Simulation summary

HSE06 hybrid DFT predicts that the Y-Ta pair (Y(Zr)–Ta(Hf)) in ordered Hf0.5Zr0.5O2 (Pc) (polar orthorhombic phase, Hf and Zr in alternate (001) planes, charge -1, spin 1/2, about C1 symmetry, nucleus: Ta with 7 O at 1.95 to 2.29 Å, part of the defect and with the most spin) (remark: transition-metal guests' couplings missed their lab check; much of the isotropic part may be the PAW potential's error; the PAW potential made test molecules' isotropic parts too large; the orbital term is left out, and may be large; the isotropic part lacks core polarization; in a test radical the isotropic part was over 25% off the all-electron value) has an A(¹⁸¹Ta) principal component (smallest in magnitude) of -381 MHz, a tantalum-181 hyperfine A-tensor principal value of intermediate magnitude of -389 MHz and a tantalum-181 principal hyperfine parameter of greatest magnitude of -604 MHz.